Computed values

crystal & space group & functional & average volume per atom [Å^3/atom] \\
\hline
CaPdTeO6 & P312 & GGA-PBEsol & 13 \\
FrNa2AsS4 & I-42m & r²SCAN & 29 \\